Simulation summary

According to r2SCAN, YPt4Ga2 (P4_2/mnm) has a width of hyperbolic range of 0.00 eV and a mean interband ε2 from 800 to 2500 nm of 30.